ordered In0.2Al0.8P0.4As0.6 in Cm, (010) slab, 4.0 Å film / HSE06 / E_surf 0.64 J/m^2
Sb3Te2Se2 in C2/m, (110) slab, 12.2 Å film / optB88-vdW (remark: doubtful: it includes the strain energy of another functional's geometry) / E_surf 0.37 J/m^2
GdPtSi in I41md, (110) surface, 4.3 Å film / HISS (remark: doubtful: it includes the strain energy of another functional's geometry) / E_surf 1.87 J/m^2
TiRhAs in P-62m, (10-10) slab, 11.1 Å film / PET-OMAD-S (machine-learned potential) / E_surf 1.95 J/m^2
Pt5Ni in P-62m, (10-10) slab, 4.1 Å film / MEAM (force field) / E_surf 2.17 J/m^2
Ag2SnTe3 in Fdd2, (010) slab, 20.3 Å film / PET-OMat-S (machine-learned potential) / E_surf 0.25 J/m^2
VCu2 in I4/mmm, (110) slab, 8.8 Å film / HSE06 (remark: doubtful: it includes the strain energy of another functional's geometry) / E_surf 1.99 J/m^2
TiIn in Pmma, (100) slab, 9.7 Å film / r2SCAN / E_surf 1.17 J/m^2
Ta3Nb4Mn in P4/mmm, (110) slab, 6.8 Å film / SevenNet-0 (machine-learned potential) / E_surf 2.39 J/m^2
Ta3W2Mo2 in P-1, (010) slab, 17.9 Å film / EAM (force field) (remark: doubtful: a label or description may not fit the structure that was computed) / E_surf 2.68 J/m^2
La3In2 in Immm, (010) slab, 7.4 Å film / HSE06 (remark: doubtful: it includes the strain energy of another functional's geometry) / E_surf 0.97 J/m^2
V2SnO6 in P-31m, (11-20) slab, 9.7 Å film / PBEsol / E_surf 0.65 J/m^2
antifluorite lithium sulphide, (110) slab, 10.1 Å film / r2SCAN / E_surf 0.60 J/m^2
MnFe2Ge in F-43m, (110) surface, 4.0 Å film / PET-OMat-S (machine-learned potential) / E_surf 1.57 J/m^2
Hf2IrCo2 in P4/mbm, (101) slab, 9.1 Å film / optB86b-vdW (remark: doubtful: it includes the strain energy of another functional's geometry) / E_surf 2.45 J/m^2
Ru6Pt in R-3m, (0001) slab, 15.4 Å film / r2SCAN+SOC / E_surf 2.56 J/m^2